harmonic transition-state theory on RPBE//rev-vdW-DF2 predicts that the step in which adsorbed CH3C(CH2)(O)C(CH2)CH2 and adsorbed O react to give adsorbed CH3C(CH2)(O)C(CH)CH2 and adsorbed OH on Ru(10-11) has a log10 of the forward rate constant in s⁻¹ (200 °C, per site at unit coverages) of -2.7, a log10 of the forward rate constant in s⁻¹ (300 °C, per site at unit coverages) of 0.0, a log10 of the forward rate constant in s⁻¹ (400 °C, per site at unit coverages) of 2.0 and a log10 of the backward rate constant in s⁻¹ (300 °C, per site at unit coverages) of 2.7. harmonic transition-state theory on RPBE//rev-vdW-DF2 predicts that MoOI2* → MoOI* + I* on Mo(321) (remark: a bond is so stretched that an adsorbate may be little more than its pieces) has a log10 of the forward rate constant in s⁻¹ (200 °C) of 11.9, a log10 of the forward rate constant in s⁻¹ (300 °C) of 11.9 and a log10 of the forward rate constant in s⁻¹ (400 °C) of 12.0. harmonic transition-state theory on RPBE//rev-vdW-DF2 gives the reaction CHCHCC(C)O* → CCHCC(C)O* + H* on Ir(211) a log10 of the forward rate constant in s⁻¹ (200 °C) of 4.8, a log10 of the forward rate constant in s⁻¹ (300 °C) of 6.3, a log10 of the forward rate constant in s⁻¹ (400 °C) of 7.3 and a log10 of the backward rate constant in s⁻¹ (300 °C, per site at unit coverages) of 6.9. harmonic transition-state theory on optB88-vdW//rev-vdW-DF2 gives CH2CO(ads) → CH2(ads) + CO(ads) on Rh(211) (remark: the same calculation in rev-vdW-DF2 missed its lab check on barriers) a log10 of the forward rate constant in s⁻¹ (200 °C) of 11.4, a log10 of the forward rate constant in s⁻¹ (300 °C) of 11.9, a log10 of the forward rate constant in s⁻¹ (400 °C) of 12.3, a log10 of the backward rate constant in s⁻¹ (300 °C, per site at unit coverages) of 3.1 and a log10 of the reaction probability per collision from the gas (300 °C) of 0.0.